First-principles data

formula & symmetry & case & theory & remark & formation energy [eV per atom] & measured \\
\hline
SnPb$_4$STe$_4$ & R$\bar{3}$m & - & HSE06 hybrid DFT & doubtful: it includes the strain energy of another functional's geometry & -0.43 & - \\
cesium cadmium aluminum phosphide (CsCdAlP$_2$) & C2/m & - & WC & doubtful: it includes the strain energy of another functional's geometry & -0.46 & - \\
Ti4CoAu & P4/mmm & - & r2SCAN meta-GGA & - & -0.34 & - \\
SrCu$_3$Al$_2$ intermetallic & P6/mmm & - & PBEsol+D3(BJ) & - & -0.18 & - \\
C$_{14}$H$_4$Cl$_6$N$_4$ & P$\bar{1}$ & - & optPBE-vdW & - & -0.07 & - \\
Sc2AuS & Cmcm & - & PET-OMat-S (machine-learned potential) & - & -1.32 & - \\
Cd$_2$OSe & P4/nmm & - & TPSS & doubtful: it includes the strain energy of another functional's geometry & -0.74 & - \\
Co4IrNiAl2 & Cmmm & - & DFT-LDA & doubtful: it includes the strain energy of another functional's geometry & -0.30 & - \\
β-PbO$_2$ & - & - & MACE-MPA-0 (machine-learned potential) & - & -1.00 & formation enthalpy = -277.4 kJ/mol (tetragonal, 298 K) \\
Zr$_2$IrRh$_3$ intermetallic & R$\bar{3}$m & - & HSE06 hybrid DFT & doubtful: it includes the strain energy of another functional's geometry & -0.75 & - \\
Ga$_2$InBP$_4$ & R3m & - & r2SCAN meta-GGA & - & -0.21 & - \\
ordered Mg$_{0.25}$Zn$_{0.75}$Se$_{0.25}$Te$_{0.75}$ & Amm2 & - & WC & doubtful: it includes the strain energy of another functional's geometry & -0.45 & - \\
Ti$_6$HfAl intermetallic & P$\bar{6}$m2 & - & r2SCAN meta-GGA & - & -0.08 & - \\
Hg2Mg3Se5 & R3m & - & r2SCAN meta-GGA & - & -0.97 & - \\
silver manganese gallium telluride (AgMn$_2$GaTe$_4$) & I$\bar{4}$2m & - & r2SCAN meta-GGA & not the ground state; doubtful: it includes the strain energy of another functional's geometry & -0.44 & - \\
MnFe$_2$Ni$_5$ intermetallic & Cmmm & - & DFT (PBEsol) & - & -0.02 & - \\
Hf4CrC2N3 & I4mm & - & MACE-MPA-0 (machine-learned potential) & not the ground state & -1.23 & - \\
indium gallium antimonide (InGa$_6$Sb$_7$) & R3m & - & DFT (PBEsol) & - & -0.10 & - \\
K3CuS2 & I41/amd & - & DFT-LDA & doubtful: it includes the strain energy of another functional's geometry & -1.05 & - \\
SrGe$_4$Se$_4$S & Immm & - & PET-OMat-S (machine-learned potential) & - & -0.54 & - \\
Ta5W3 & Im-3m & - & HSE06 hybrid DFT & - & -0.05 & - \\
copper platinum cobalt oxide (CuPtCo$_2$O$_4$) & P2/m & - & DFT-LDA & doubtful: it includes the strain energy of another functional's geometry & -1.13 & - \\
Th3P4-type La$_3$Te$_4$ & - & - & HSE06 hybrid DFT & doubtful: it includes the strain energy of another functional's geometry & -1.83 & - \\
BaSrZn$_6$In intermetallic & P$\bar{3}$m1 & P$\bar{3}$m1 configuration, 100% heteroatomic pairs & r²SCAN+SOC & doubtful: it includes the strain energy of another functional's geometry & -0.22 & - \\
Al$_2$Mo$_5$ intermetallic & C2/m & - & r2SCAN meta-GGA & - & -0.13 & - \\
CoSi2 & C2/m & - & DFT (PBEsol) & - & -0.46 & CoSi2 (Fm-3m): formation enthalpy = -24.6 kcal/mol (298 K) \\
IrTeBr & P3m1 & - & rev-vdW-DF2 & - & -0.31 & - \\
CuBaTeO$_6$ & P312 & - & DFT (PBEsol) & - & -1.36 & - \\
Ca2IrO4 & I4/mmm & - & DFT-LDA & - & -2.42 & - \\
thallium copper fluoride (TlCuF$_3$) & Pm$\bar{3}$m & - & DFT (PBEsol) & doubtful & -1.59 & - \\
indium niobium sulfide (InNbS$_3$) & P2$_1$/m & - & rev-vdW-DF2 & - & -0.89 & - \\
LuGaSn$_2$ intermetallic & P4/nmm & - & r²SCAN+D3(BJ) & doubtful: it includes the strain energy of another functional's geometry & -0.36 & - \\